Calculated properties

- MgAu2(SO4)4 (space group Fdd2, No. 43): r2SCAN main component V_zz of the EFG tensor at Au -5.68 ×10²¹ V/m², Au quadrupolar asymmetry parameter η_Q 0.82
- hexagonal Sb2Te (space group P-3m1, No. 164), conduction electrons: r²SCAN + SOC (remark: The undoped crystal's own electrons and holes change the coefficient by 10 μV/K or more up to 10¹⁹ per cm³ at 300 K, up to 10²⁰ at 600 K and up to 10²⁰ at 900 K, and the second set's often at heavier doping and lower temperature too. Those values, of which some even have their sign reversed, hang on the gap, and on giving electrons and holes the same relaxation time. r2SCAN can close a real gap) thermopower S with 1e+18 carriers/cm³ at 300 K 18 uV/K, thermopower S with 1e+21 carriers/cm³ at 300 K -43 uV/K
- YAG (Y3Al5O12), Ti_Al center, 16a site at (0, 0, 0): DD-RSH-CAM classical NMP hole-capture barrier (initial charge state 0) 2.57 eV
- Ti4MoMn5 (space group P4/mmm, No. 123): r2SCAN energy above the ground-state hull 58 meV per atom
- BaLaMg2 (space group P4/mmm, No. 123): r2SCAN elastic constant C33 35.9 GPa
- Sr5Te4S (space group I4/mmm): HSE06 + SOC 900 K intrinsic carrier concentration 8.1e+13 cm⁻³
- Sr3EuIrO6 (space group R-3c, No. 167), Mössbauer signal from 193Ir nuclei: r2SCAN Ir Mössbauer ΔE_Q 2.46 mm/s, main component V_zz of the EFG tensor at Ir 15.9 ×10²¹ V/m², Ir quadrupolar asymmetry parameter η_Q 0.00
- Ca2CoIr3 (space group R-3m, No. 166): r2SCAN main component V_zz of the EFG tensor at Ir -20.4 ×10²¹ V/m², Ir quadrupolar asymmetry parameter η_Q 0.52, modulus of the iridium nuclear quadrupole coupling e²Qq/h 402 MHz, highest pure quadrupole resonance frequency of iridium 210 MHz
- Na5Ni6O12 (space group P1, No. 1): r²SCAN+U volume 10.1 A^3/atom
- Sb2Po2S (space group R-3m, No. 166): r²SCAN+rVV10 energy above the ground-state hull 4 meV per atom
- Lu5Au2Te2 (space group Cmce, No. 64), Mössbauer signal from 197Au nuclei: r²SCAN+rVV10 Au Mössbauer ΔE_Q 1.73 mm/s, main component V_zz of the EFG tensor at Au 16.3 ×10²¹ V/m², Au quadrupolar asymmetry parameter η_Q 0.08
- Sc6MnSn2 (space group P-62m, No. 189): r²SCAN + SOC magnetocrystalline anisotropy constant -0.025 MJ/m³, magnetocrystalline energy -0.032 meV per magnetic atom
- AgBi3O2(PO4)2 (space group P1, No. 1), Sn_Bi center, 1a site (0.18, 0.59, 0.07), in equilibrium with the host's decomposition products: r²SCAN with HSE06 band edges energy of formation for net charge +1 with the electron chemical potential at the VBM 0.81 eV
- CsCaBi (space group P4/nmm, No. 129): r²SCAN+rVV10 calculated energy gap 1.55 eV
- V3Cu2 (space group I4/mmm, No. 139): r2SCAN (remark: The state that began with all its spins parallel has lost its moments, and lies 36 meV per spin above this order in r2SCAN, which is far less than parallel spins do in the model. So its spins don't follow the model, and none of these values can be relied on) paramagnetic Curie–Weiss temperature -327 K
- TaV2Fe3 (space group P4/mmm, No. 123): r2SCAN quadratic spin-wave dispersion coefficient 1670 meV Å², micromagnetic exchange constant 25 pJ/m
- Ni2InO4 (space group Fd-3m): r²SCAN+U lightness in the CIE L*a*b* color space 37, CIELAB red-green coordinate a* 17, CIELAB b* -1, chroma C* 17
- amorphous Al0.6Nb0.4O1.9 on 4H-SiC: r²SCAN with hybrid band edges (remark: a learned potential made the glass; this method missed its lab check) valence-band offset ΔE_v (hole barrier) 2.827 eV
- amorphous Sb51Ge11Te38: r²SCAN with HSE06's shift (remark: a learned potential made the glass; this method failed a lab check: Tauc gap, between like materials) calculated Tauc-plot optical bandgap 0.292 eV
- Sn2Bi2Po5 (space group P-3m1, No. 164): r²SCAN+rVV10 N(E_F) with SOC 0.06 per eV per atom
- AuSH (space group Aem2): r²SCAN+rVV10 main component V_zz of the EFG tensor at Au -49.1 ×10²¹ V/m², Au quadrupolar asymmetry parameter η_Q 0.21, modulus of the gold nuclear quadrupole coupling e²Qq/h 650 MHz, highest pure quadrupole resonance frequency of gold 327 MHz
- AuZn2 (space group Cmcm, No. 63), Mössbauer signal from 197Au nuclei: r2SCAN Au Mössbauer ΔE_Q 0.13 mm/s, main component V_zz of the EFG tensor at Au 1.21 ×10²¹ V/m², Au quadrupolar asymmetry parameter η_Q 0.10
- HfGeTe (space group P4/nmm, No. 129): HSE06 + SOC undoped thermopower at 600 K with ∇T along a -3 uV/K, thermopower S (undoped, c direction, 300 K) -12 uV/K
- LaRuIrP2 (space group P4/nmm, No. 129): r2SCAN modulus of the ruthenium nuclear quadrupole coupling e²Qq/h 8.25 MHz, highest pure quadrupole resonance frequency of ruthenium 2.48 MHz, main component V_zz of the EFG tensor at Ir 0.57 ×10²¹ V/m², Ir quadrupolar asymmetry parameter η_Q 0.00, modulus of the iridium nuclear quadrupole coupling e²Qq/h 11.2 MHz, highest pure quadrupole resonance frequency of iridium 5.61 MHz